formula; space group; system; theory; remark; ω_max(Γ) [1/cm]
CdGeAsSb; Cc; +1% biaxial strain in the (100) plane; PBEsol; without LO-TO splitting; 244